r²SCAN gives a strontium substitutional on potassium (Sr_{K}) (site 1 of 2) in K2ScTlI6 in R3 (on 1 of 8 sublattice sites) a total spin moment per cell of 1 Bohr magnetons and a largest on-site spin moment of 0.271 Bohr magnetons.